DFT results

[rev-vdW-DF2] W on Mo's site in free-standing monolayer MoS2 (2H) under 4% biaxial tension (remark: a lower bound, as the guest's own compounds aren't counted; not checked against measurements): formation energy of the neutral defect under Mo-rich conditions, with μ_W referenced to bcc W = 0.16 eV, formation energy of the neutral defect under S-rich conditions, with μ_W referenced to bcc W = -2.38 eV
[r²SCAN+rVV10] aluminum atom replacing tungsten next to a missing sulfur atom in a free-standing 2H-WS2 monolayer (remark: a lower bound, as the guest's own compounds aren't counted; not checked against measurements): formation energy of the neutral defect under W-rich conditions, with μ_Al referenced to fcc Al = 3.59 eV, formation energy of the neutral defect under S-rich conditions, with μ_Al referenced to fcc Al = 2.32 eV